Computed values

1. ZnNiCu in Imma, orthorhombic: DFT-PBEsol volume 12.2 Å3/atom
2. Ga3AlP3Sb in Amm2, orthorhombic: WC volume 22.4 Å3/atom
3. Sn4PbS2Se3 in Imm2, orthorhombic: DFT-HSE06 volume 27.2 Å3/atom
4. CoRu7 in Fm-3m, cubic: DFT-HSE06 volume 12.9 Å3/atom
5. ordered Cd0.8Hg0.2Te in R3m, rhombohedral, 8 GPa: DFT-HSE06 volume 30.6 Å3/atom
6. BePb3STe3 in R3m, rhombohedral: DFT-PBEsol volume 33.0 Å3/atom
7. HfZr2TiN4 in Pmm2: DFT-r2SCAN volume 11.3 Å3/atom
8. AgCd2GaTe4 in I-42m, tetragonal, +1% (001) biaxial strain: PET-OMAD-S (machine-learned potential) volume 32.3 Å3/atom
9. Mg2ScWSO5 in P1: PET-OMAD-S (machine-learned potential) volume 12.2 Å3/atom
10. SrCu3SO3 in Pm, monoclinic: MACE-MPA-0 (machine-learned potential) volume 15.8 Å3/atom
11. TaAu in Pm-3m, cubic, (1,1) superlattice: MACE-MPA-0 (machine-learned potential) volume 17.8 Å3/atom
12. ZnSnPAs in R3m, rhombohedral: rSCAN volume 24.0 Å3/atom